Simulation summary

tetragonal Ba2SrMnS4O2 [I4/mmm]; DFT-PBEsol (remark: doubtful: the cell and its end members may not have kept one structure); energy of mixing from Ba2SrMnO6 and Ba2SrMnS6 in the Fm-3m structure 8.953 meV/atom